The O knock-on in Al2O3 (corundum structure, PKA coordinated by 4 Al, 190-atom supercell at 0 K, recoil direction [-0.2 -0.8 1 -0.17], 61° from the direction to a bonded neighbor, impact parameter 0.9 Å with the Al atom 3.1 Å ahead) was studied in PBEsol molecular dynamics (remark: the same calculation in r2SCAN missed its lab check in oxides), where its TDE for any surviving defect equals 23.7 eV.
Within r2SCAN+rVV10, a surface O atom (bonded to Si, and to Hf of the adsorbate; 0.3 Å below the adsorbate-free surface's top heavy atom) beside the adsorbed product of the step O-Hf(OMe)3* + H2O → O-Hf(OH)(OMe)2* + MeOH (earlier: Hf(OMe)4 monomer binds at O-H and loses OMe as MeOH) on hydroxylated α-cristobalite SiO2(101) (single silanols, 4.9 OH/nm²) (coverage 0.61 × 10¹⁴ cm⁻²) (remark: the product may have lower forms) is found to have a bonded O–Si distance of 1.60 angstrom and an O–Hf(ads) bond length of 1.95 angstrom.
Within r2SCAN with HSE06 band edges, silicon replacing zirconium in t-ZrO2 (each chemical potential set to the energy per atom of the pure element) (remark: not checked against measurements) is found to have a formation energy (E_F = E_g/2) of 3.17 eV and an energetically most favorable charge state, Fermi level halfway between VBM and CBM of 0.00 e.
the gas-phase reaction SnI4 → SnI3 + I was studied in ωB97M(2)//PBE0-D3(BJ), where its enthalpy of bond dissociation at 298 K equals 227.6 kJ/mol.
Within r2SCAN+rVV10, SiHCl3 adsorbed on TiN(111), with a full layer of O in the places of the next N (coverage 1.08 per nm², intact) (remark: an idealized termination) is found to have a shortest adsorbate-surface Cl(ads)···Ti(surf) contact (non-bonded) of 3.87 angstrom, a largest-magnitude change in Si-Cl bond length on adsorption (signed) of 0.001 angstrom and a largest-magnitude change in Si-H bond length on adsorption (signed) of 0.000 angstrom.
An O atom (neighbours Ga at 1.83 Å (which has 4 O), Zn at 1.95 Å (5 O), Zn at 1.98 Å (4 O)) in glassy InGaZnO4 (quenched structure 8 without defects, reorganized into a lower-energy form, spectrum broadened by 1 eV, energy scale aligned using the measured ZnO peak) was studied in r2SCAN with half a core hole (remark: such values missed their lab check; a learned potential made the glass), where its X-ray absorption onset E_onset at the O K edge (0.25 Mb criterion) equals 532.03 eV, its center of gravity of the O K-edge absorption from 528 to 548 eV equals 538.90 eV, its O K-edge NEXAFS peak position (1st of 4) equals 535.6 eV, its O K-edge XAS peak position (peak 2 of 4) equals 540.3 eV, its O K-edge absorption peak energy (3rd of 4 peaks) equals 543.3 eV and its energy of the 4th of 4 peaks in the oxygen K-edge X-ray absorption spectrum equals 546.6 eV.
Within HSE06, monoclinic (P21/c) Hf0.5Zr0.5O2 with Gd on 12.5% of the cation sites and compensating vacancies on 3.12% of the O sites (stress-free, one quasi-random Hf14Zr14Gd4O62 cell) (remark: not checked against measurements) is found to have a pseudocubic short-axis length of 5.189 angstrom, a b_pc (a_pc ≤ b_pc ≤ c_pc) of 5.222 angstrom and a longest pseudocubic lattice constant of 5.343 angstrom.
Within RPBE//rev-vdW-DF2, AlF2 adsorbed on Mo(321) (remark: the same calculation in rev-vdW-DF2 missed its lab check) is found to have a formation energy relative to Al(s), HF(g) and H2(g) of -4.02 eV.
The etch step (*Si)GeHCl2 → *SiH + GeCl2(g) (GeCl2 leaving) on Si(111) with a monolayer of H (one on each outermost Si atom) (cell area 1.15 nm²) was studied in transition-state theory on r2SCAN+rVV10 (remark: this method missed its lab check on barriers), where its common logarithm of the barrier-crossing rate coefficient in s⁻¹ at 25 °C equals -13.4, its common logarithm of the barrier-crossing rate coefficient in s⁻¹ at 250 °C equals -2.2 and its common logarithm of the barrier-crossing rate coefficient in s⁻¹ at 600 °C equals 3.8.
Within r2SCAN+rVV10, the reaction HfCp(NMe2)3 → C11H22HfN3* + H* (by C-H scission; HfCp(NMe2)3 = (cyclopentadienyl)tris(dimethylamido)hafnium) at a full inhibitor layer of trichloro(propyl)silane (bound by Si(nPr)Cl3 → SiC3H7* + 3 Cl*; 1.3 per nm²), less one molecule per cell, on clean W(110) surface (surface cell area 1.48 nm²) (remark: not checked against measurements; the inhibitors move aside, over an unknown barrier) is found to have a reaction energy before product desorption, relative to the separated reactants of -4.36 eV.
Within r2SCAN, a Ga atom (bonded to 4 O; 3.64 Å from the defect) at interstitial H (charge +1; as a hydroxyl; nearest metals Ga at 2.3 Å, Zn at 2.4 Å, Zn at 2.7 Å, Zn at 2.7 Å and Ga at 3.2 Å) in amorphous multicomponent oxide with In, Ga and Zn cations in a mole ratio of 1:3:2 (remark: not checked against measurements; a learned potential made the glass; without the cell's charged background, about 0.2 eV higher per unit of positive charge; with the core hole its sign may differ) is found to have a Ga 1s BE shift (initial state only) vs. mean Ga BE of the defect-free film of 0.21 eV and an initial-state ΔBE(Ga 1s) vs. the same atom without the defect of 0.13 eV.
Ni(CO)3 + HI → NiHI(CO)3 (gas phase, oxidative addition) was studied in transition-state theory with Eckart tunneling on ωB97M-V//ωB97X-D3(BJ) (remark: this method missed its lab check on rates; one step's saddle wasn't found in DFT; may be far slower at low pressure), where its log10 of the high-pressure-limit rate constant (cm³ molecule⁻¹ s⁻¹) at 100 °C equals -15.2, its log10 of the high-pressure-limit rate constant (cm³ molecule⁻¹ s⁻¹) at 200 °C equals -14.8, its log10 of the high-pressure-limit rate constant (cm³ molecule⁻¹ s⁻¹) at 300 °C equals -14.5 and its log10 of the high-pressure-limit rate constant (cm³ molecule⁻¹ s⁻¹) at 400 °C equals -14.2.
CCHCHCCHO(ads) → CHCHCCHO(ads) + C(ads) on Ir(111) was studied in rev-vdW-DF2, where its transition-state C–C bond length for the bond being broken equals 2.26 angstrom, its magnitude of the TS imaginary frequency with the slab atoms held fixed equals 180 1/cm, its net charge on the adsorbate at the saddle point (Bader partitioning) equals -0.85 e and its zero-point energy contribution to the forward activation barrier equals -0.04 eV.
Within r2SCAN, LaPdPb (space group P-62m) is found to have a cell length a of 7.857 angstrom and a c of 4.217 angstrom.
The reaction O-[C3H9Si]* + Hf(NMe2)4 → O-Hf(NMe2)3* + [C3H9Si]NMe2 (Hf(NMe2)4 = tetrakis(dimethylamido)hafnium) at a full inhibitor layer of chlorotrimethylsilane (bound by SiMe3Cl + H* → SiC3H9* + HCl; 2.5 per nm²) on a-HfO2 with a surface OH coverage of 6.7 per nm² (surface cell area 1.19 nm²) was studied in r2SCAN+rVV10 (remark: an unconfirmed saddle; one patch of a glass that a learned potential made; other bonds change too), where its Bader charge on the reacting O atom in the transition state equals -1.54 e, its Bader charge on the reacting Si atom in the transition state equals 2.95 e, its Bader charge on the reacting Hf atom in the transition state equals 2.47 e and its Bader charge on the reacting N atom in the transition state equals -1.28 e.
the Be–Fe pair (neutral atoms, isolated) (lowest electronic state found, unrestricted calculation) was studied in scalar-relativistic LDA (remark: unlike r2SCAN's), where its N↑ − N↓ at 0.8 Å separation equals 0.00.